According to PBE+D4, a neutral S vacancy (site 1 of 3) in Cd5S3Se2 in R3m (30-atom cell) has a calculated largest eigenvalue gap in the neighborhood of the Fermi level of 0.766 eV and a calculated energy separation between the highest filled and lowest empty states of 0.766 eV.
At the HSE06@PBE level, a neutral S vacancy (site 2 of 4) in a sheet of Mo3S4Se2 (27-atom cell) shows an E_vac − E_VBM of 5.71 eV.
At the WC level, neutral interstitial As (As_{i}) in As2Ni2Sr in I4/mmm, no. 139 (under +1.2% of biaxial strain in the (001) plane (on the ordered crystal's own axes), 25-atom cell) shows a density of states N(E) averaged over approximately E_F ± 0.4 eV of 0.614 states/eV per atom.
At the HSE06 level, a Cu-on-Zn substitution (Cu_{Zn}) in CdHgS3Zn in P3m1, no. 156 (under +2% of biaxial strain in the (0001) plane (on the ordered crystal's own axes), 1 in 4) shows a total magnetic moment per cell of 1 Bohr magnetons and a largest atomic spin magnetic moment of 0.479 Bohr magnetons.
At the WC level, a (11-20)-oriented surface of GeSeSn2Te2 in P3m1, no. 156 (6.4 Å film) shows a calculated smallest valence-to-conduction band gap at the same k-point of 0.563 eV.
At the LDA+U level, O1-cobalt dioxide in P-3m1, no. 164 shows a density of states N(E) averaged over approximately E_F ± 0.4 eV of 0.116 states/eV per atom, a spin polarization around the Fermi energy of -54.28 % and a largest atomic spin magnetic moment of 1.060 Bohr magnetons.
At the PBE level, CGe7 in P-43m, no. 215 shows a mean atomic volume of 20.6 Å³/atom.
At the LDA level, a Hf-on-Zr substitution (Hf_{Zr}) in S3SeTiZr in P3m1, no. 156 (1 in 4) (remark: doubtful: it includes the strain energy of another functional's geometry) shows a substitution energy of -0.04 eV.
According to PBEsol, LiBi2NbO6 in Pm has a mean nearest-neighbour (NN) distance of bismuth for a coordination number of 5 of 2.330 Å.
At the r2SCAN level, sodium tetrachlorobismuthate (NaBiCl4) in C2/m, no. 12 (remark: doubtful) shows an average electron effective mass of 0.85 m_e.
At the PBE level, a (11-20)-oriented surface of Al2InN4Sc in P3m1, no. 156 (6.6 Å film) (remark: doubtful: it includes the strain energy of another functional's geometry) shows a γ_surf of 1.40 J/m².
According to GFN1-xTB (tight binding), NbS2Se2W in P3m1, no. 156 has a density of states N(E) averaged over approximately E_F ± 0.4 eV of 0.527 states/eV per atom.
At the PW91 level, a (100)-oriented surface of GeHgSe2 in Pmn21, no. 31 (3.9 Å film) (remark: doubtful: it includes the strain energy of another functional's geometry) shows a γ_surf of 0.08 J/m².
According to PBE+D3(BJ), a 2D slab of PtS8SnZr2 in C2/m, no. 12 (1 layer) has an E_vac − E_VBM of 6.34 eV.
According to PBE+D3(BJ), a (001)-oriented surface of clinopyroxene magnesium metagermanate in C2/c, no. 15 (5.1 Å film) has an electron affinity χ of 3.82 eV.
At the MACE-MPA-0+D3(BJ) (machine-learned potential) level, CdSnO3 in C2/m shows a mean atomic volume of 13.7 Å³/atom.